Calculated properties

Crystal  Case  Theory  Remark  Result
4H-carborundum  phosphorus-for-silicon substitution, 4H polytype, quasi-cubic (k) Si site, charge +1, no free-carrier scattering, 1e20 defects/cm³  HSE06 (partly with r²SCAN force constants) + T-matrix and Boltzmann transport  the same calculation in r2SCAN missed its lab check on dopants that give free carriers; the defect's scattering is probably a little low  average phonon-defect relaxation rate 1/τ at 2 THz, force-constant change only 0.0037 ns⁻¹; average phonon-defect relaxation rate 1/τ at 3 THz, force-constant change only 0.020 ns⁻¹; average phonon-defect relaxation rate 1/τ at 4 THz, force-constant change only 0.071 ns⁻¹; average phonon-defect relaxation rate 1/τ at 6 THz, force-constant change only 0.55 ns⁻¹; average phonon-defect relaxation rate 1/τ at 8 THz, force-constant change only 3.6 ns⁻¹; average phonon-defect relaxation rate 1/τ at 12 THz, force-constant change only 10 ns⁻¹
diamond (carbon)  interstitial fluorine atom, neutral, 1 unpaired electron, 1e20 defects/cm³  r²SCAN + T-matrix and Boltzmann transport  this method missed its lab check; leaves out scattering by the defect's spin or reorientation; rough, as an atom is too loosely held to be harmonic  average phonon-defect relaxation rate 1/τ at 4 THz, force-constant change only 1.0 ns⁻¹; average phonon-defect relaxation rate 1/τ at 6 THz, force-constant change only 13 ns⁻¹; average phonon-defect relaxation rate 1/τ at 8 THz, force-constant change only 250 ns⁻¹; average phonon-defect relaxation rate 1/τ at 12 THz, force-constant change only 110 ns⁻¹; average phonon-defect relaxation rate 1/τ at 16 THz, force-constant change only 100 ns⁻¹; average phonon-defect relaxation rate 1/τ at 24 THz, force-constant change only 99 ns⁻¹